Q: What does HISS give for Gd4PtHg2Ga (space group Pmmm)?
A: The mean density of states in a window of roughly ±0.2 eV centred on EF is 0.495 states/eV per atom, the near-EF spin polarization is 21.76 % and the largest single-site spin moment (m_max) is 7.167 μ_B.